First-principles data

compound	symmetry	system	method	remark	result
amorphous InGaZnO_x (In/Ga/Zn molar ratio 2/1/3)	-	O atom (bonded to 1 In and 3 Zn at 1.92 to 2.18 Å), defect-free, quenched sample 2	LAK on r2SCAN geometries	such values missed their lab check; a learned potential made the glass; the sign means little, as η is near 1	¹⁷O NMR quadrupolar coupling parameter C_Q -2.79 MHz
pristine C54-TiSi2(001)	-	(ethylcyclopentadienyl)(pyrrolyl)ruthenium adsorbed, 1.57 nm² cell	r2SCAN+rVV10	the adsorbed molecule has a nearly broken bond; the slab has a lower form	shortest adsorbate–surface Ru–Si distance (Ru of the adsorbate, Si of the surface) 2.36 Å; shortest adsorbate–surface N–Ti distance (N of the adsorbate, Ti of the surface) 2.15 Å; shortest adsorbate–surface C–Ti distance (C of the adsorbate, Ti of the surface) 2.66 Å; Δd_max(Ru–C)/d0 upon adsorption 91 %; net Bader charge on the adsorbed molecule -0.98 e
bare Mo(110)	-	S atom (bonded to 2 C, and to Mo of the surface) of intact adsorbed thiophene, coverage 0.89 per nm²	RPBE ΔSCF on r2SCAN+rVV10 geometries	not checked against measurements; at best metastable, as a reacted form is lower	core-level S 2p3/2 binding-energy shift (relative to S bonded to 2 C in gaseous thiophene, after adding the adsorbate-free surface's work function) -2.13 eV
Rh	Fm-3m	under a constant hydrostatic pressure of 4 GPa, in tension along [100], other stresses relaxed, stress and strain counted from the hydrostatic state	r2SCAN meta-GGA	run without spin, though a magnetic state lies lower at the highest stress; past the first instability in r2SCAN	bond length d of the most stretched Rh–Rh pair at a tensile strain of 12.5% 2.809 Å; bond length d of the most stretched Rh–Rh pair at a tensile strain of 15% 2.838 Å; bond length d of the most stretched Rh–Rh pair at a tensile strain of 17.5% 2.867 Å; bond length d of the most stretched Rh–Rh pair at a tensile strain of 20% 2.897 Å; bond length d of the most stretched Rh–Rh pair at a tensile strain of 22.5% 2.929 Å; bond length d of the most stretched Rh–Rh pair at a tensile strain of 25% 2.962 Å
beta-gallium oxide	C2/m	missing O atom, on the O site with 3 Ga neighbours at a mean 1.91 Å, net spin 1 μB at charge +1 and 0 μB at charge 0, in a metastable form at charge 0	r2SCAN meta-GGA	one charge is never the lowest (negative U); such values missed their lab check	energy released on relaxing charge state +1 from the equilibrium geometry of charge state 0 to its own 1.24 eV; SHR in charge state +1, from the geometry of charge state 0 45; effective phonon energy ħΩ in charge state +1, along the +1/0 configuration coordinate 23 meV; energy released on relaxing charge state 0 from the equilibrium geometry of charge state +1 to its own 1.09 eV; SHR in charge state 0, from the geometry of charge state +1 37; effective phonon energy ħΩ in charge state 0, along the +1/0 configuration coordinate 24 meV
Si–Sn bond cleavage in Si(OH)3-SnH3 (a cluster model of SiGeSn) by HF2⁻ in aqueous solution	-	3 further explicit waters, etchant at 1 mol/L, associative path	LC-ωPBE-D3(BJ)/SMD//B3LYP-D4	this method missed its lab check; the change with temperature is unreliable	per-bond log10 TST rate (rate in s⁻¹) for 1 M etchant at T = 80 °C 4.0
iodine adatom layer on the silicon-terminated Mo5Si3(110) surface	-	1.01 nm² cell	harmonic free energies on RPBE//rev-vdW-DF2	not checked against measurements; rough, and ignores reactions	equilibrium surface density of the adlayer, 200 °C, 10 Pa I2 6.0 per nm²; equilibrium surface density of the adlayer, 300 °C, 10 Pa I2 5.0 per nm²; equilibrium surface density of the adlayer, 400 °C, 10 Pa I2 3.0 per nm²
amorphous oxide of Ga and Zn in the atomic ratio 5:1	-	O atom (of a hydroxyl; neighbours Ga at 1.85 Å (which has 4 O), Zn at 2.01 Å (5 O); H at 0.966 Å; 0.97 Å from the defect) at interstitial H (charge +1; as a hydroxyl; nearest metals Ga at 2.5 Å, Zn at 2.6 Å, Ga at 2.8 Å, Ga at 3.4 Å and Zn at 3.5 Å)	HSE06 on r2SCAN geometries	such values missed their lab check; a learned potential made the glass; includes a lasting rearrangement of the glass; the sign means little, as η is near 1	¹⁷O NMR quadrupolar coupling parameter C_Q 7.40 MHz; quadrupolar asymmetry parameter ηQ 0.99
splitting of the free FeF⁺ molecular ion into a singly charged iron cation and a neutral fluorine atom	-	-	ωB97M-V//ωB97X-D3(BJ)	not checked against measurements; a ground state's spin is unsure	energy change on dissociation at 0 K 4.49 eV
gas-phase dissociative electron attachment e⁻ + GaH2(SiMe3) → GaH2⁻ + SiMe3	-	-	PBE0-D3(BJ)//ωB97X-D3(BJ)	not checked against measurements	thermodynamic threshold energy at 0 K 1.74 eV
one N atom replacing one O atom in amorphous In-Zn oxide (In:Zn atomic ratio 1:3)	-	at an O site originally bonded to In at 2.08 Å, In at 2.11 Å, Zn at 2.15 Å, In at 2.35 Å, Fermi level at the conduction band minimum, against ½N2 and ½O2	HISS	a learned potential made the glass; not checked against measurements, and a related check on crystals missed; one site in one model	energy required to form the defect in charge state +1 4.52 eV; energy required to form the defect in charge state -1 3.84 eV
missing oxygen atom in amorphous In-Ga-Zn oxide with In, Ga and Zn in the atomic ratio 2:3:1	-	174-atom sample no. 7	DD-PBE0	a learned potential made the glass; not checked against measurements; a lower path may be missing	long-range migration enthalpy Em from the ground-state site, q = +2 1.69 eV
the aqueous cleavage of the Si-Si bond of SiH(OH)-Si on an edge of a ten-atom cage cut from silicon and capped with H, as on a (100) face (a cluster model of silicon) by HF	-	3 further explicit waters, etchant at 1 mol/L, associative path	ωB97M-V/C-PCM//B3LYP-D4	this method missed its lab check; the change with temperature is unreliable	per-bond log10 TST rate (rate in s⁻¹) for 1 M etchant at T = 80 °C -0.5
reaction of gaseous RuCl2(CO)3 with 8 Al(CH3)3(g) to give solid RuAl6, 2 AlCl(g), 3 CO(g) and 24 CH3(g)	-	-	RPBE//rev-vdW-DF2	this method missed its lab check, putting depositions too far uphill	electronic contribution to the reaction energy 40.59 eV; Gibbs reaction energy at 200 °C, all gases at 1 bar each 25.67 eV; Gibbs reaction energy at 300 °C, all gases at 1 bar each 23.02 eV; Gibbs reaction energy at 400 °C, all gases at 1 bar each 20.42 eV
gas-phase reaction NbI → Nb + I	-	-	a collision-limit estimate on ωB97M-V//PBE0-D3(BJ)	not checked against measurements; spin-orbit coupling is treated only roughly	log10 of the upper limit to the high-pressure-limit rate constant (s⁻¹) at 200 °C -17.7; log10 of the upper limit to the high-pressure-limit rate constant (s⁻¹) at 300 °C -12.1; log10 of the upper limit to the high-pressure-limit rate constant (s⁻¹) at 400 °C -8.2
gaseous MoPhCl5	-	name: pentachloro(phenyl)molybdenum	B2GP-PLYP-D3(BJ)//ωB97X-D3(BJ)	not checked against measurements	first vertical ionization energy 9.12 eV; adiabatic ionisation potential (AIP) for forming the rearranged cation 6.71 eV; vertical EA 3.76 eV; adiabatic electron affinity (AEA) 4.11 eV; anion vertical electron detachment energy (VEDE) 4.16 eV